Calculated properties

Calculations on a nearest-neighbor N(O)–N(O) pair in monoclinic ZrO2 (defect charge +1, O site with CN = 3, C1 point symmetry) with HSE06 at r²SCAN's lattice yield a N-N bond distance at the defect site of 1.343 Å.
With HSE06 at r²SCAN's lattice, we obtain for a nearest-neighbor N(O)–N(O) pair in ferroelectric orthorhombic HfO2 (defect charge +1, O site with CN = 3, C1 point symmetry) a N-N bond distance at the defect site of 1.366 Å.